RPBE predicts that an adsorbed cobalt cluster of 3 atoms on clean distorted cubic TaN(100) (most stable configuration found, no reaction with the surface) (remark: the same calculation in r2SCAN+rVV10 missed its lab check; a soft, vacancy-free slab, unlike the real crystal) has a per-atom dissociation energy of the supported cluster into isolated adatoms of 0.48 eV, a detachment energy of one atom to an isolated adatom of 0.79 eV, a formation energy per atom with respect to bulk metal of 1.37 eV and a binding energy per atom relative to free atoms (positive = bound) of 2.99 eV.